With r2SCAN meta-GGA, we obtain for V7W2Mo2 (C2/m) a formation energy of -0.1 eV/atom.

Calculations on Bi substituting for Ta (site 1 of 2) in SrTa4O11 (P6322) (1 in 8) with BLYP yield a calculated largest E_g near the Fermi energy of 2.107 eV and a calculated HOMO-LUMO energy gap ΔE_HL of 2.107 eV.

With r2SCAN meta-GGA, we obtain for a (110)-oriented LaAuSn surface (F-43m) (slab thickness = 9.7 Å) an E_vac − E_VBM of 3.4 eV.

With DFT (PBEsol), we obtain for a substitutional arsenic impurity at the silicon site (AsSi) (next to 3 Ge and 1 Si) in Sn3Ge2Si2 (P1) (on 1 of 8 sublattice sites) (remark: doubtful) a substitution energy E_sub of 0.2 eV.

With HSEsol, we obtain for the (010) surface of In2MnNiO6 (P21/c) (5.3 Å film) a calculated E_gap of 2.4 eV.

With HSE06 hybrid DFT, we obtain for a (100)-oriented Cu5Zn2Al surface (I4/mmm) (slab thickness = 9.3 Å) a calculated E_gap of 0.0 eV.

With r²SCAN+SOC, we obtain for BaMgAuZn (R3m) an electronic density of states near the Fermi level (within about 0.4 eV) of 0.552 states/eV per atom.

With DFT-LDA, we obtain for a substitutional zinc impurity at the palladium site (ZnPd) in delta-Pd2Al3 (on 1 of 18 sublattice sites) an electronic density of states near the Fermi level (within about 0.4 eV) of 0.232 states/eV per atom.

Calculations on the (101) surface of LaPd4Sn2 (I4/mcm) (14.6 Å film) with WC yield an electronic density of states near the Fermi level (within about 0.2 eV) of 0.521 states/eV per atom.

Calculations on a (010)-oriented MoPt2-type WPt2 surface (slab thickness = 9.9 Å) with r²SCAN+SOC yield an electron work function of 5.1 eV.

Calculations on La2Ni2AsP (P-6m2) with r2SCAN meta-GGA yield a unit cell dimension a of 4.084 Å, a length of lattice vector c of 8.229 Å, a theoretical density of 6.999 g cm⁻³, an average distance from each atom to its closest neighbor of 2.605 Å and a minimum interatomic distance of 2.358 Å.

Calculations on a thin film exposing the (110) face of Fe4Ge (~9 Å thick) with DFT (PBEsol) yield an electron work function of 4.4 eV.

Calculations on a (100)-oriented CoNi4 surface (I4/m) (slab thickness = 8.2 Å) with r2SCAN meta-GGA yield a surface formation energy of 2.7 J/m2.

Calculations on a substitutional nickel impurity at the copper site (NiCu) in infinite-layer CaCuO2 (on 1 of 8 sublattice sites) with r²SCAN+rVV10 (remark: doubtful) yield a spin polarization ratio near the Fermi energy of -19.65 %.

With PET-MAD-S 1.6 (machine-learned potential), we obtain for WIr2Al (P4/mmm) (remark: without LO-TO splitting) a highest phonon wavenumber at q = 0 (without LO–TO splitting) of 346 cm⁻¹.

With PBEsol+DMFT, we obtain for MnHfSb2 (P-3m1) a largest paramagnetic-state d-shell local moment at long times of 3.114 μB and an instantaneous d-shell moment (maximum over sites) of 3.341 μB.